Simulation summary

1. HfZr5N6 (#187): HISS volume per atom 12 A^3/atom
2. CuAl3As2Se2 (#115): PBEsol+U volume per atom 22 A^3/atom
3. CdCuOS (#129), -1.5% equibiaxial strain in (100): r2SCAN+SOC volume per atom 16 A^3/atom
4. NbTi3Si4 (#6): SevenNet-l3i5 (machine-learned potential) volume per atom 15 A^3/atom
5. CoNiCuAl3 (#156), -0.8% equibiaxial strain in (11-20): r2SCAN volume per atom 12 A^3/atom
6. MnRh2Ga (#225), +1.5% axial strain in the [001] direction: HSEsol volume per atom 14 A^3/atom
7. AlB2As3 (#8): HSE06 volume per atom 17 A^3/atom
8. CdTlAs3O6 (#146): HSE06 volume per atom 20 A^3/atom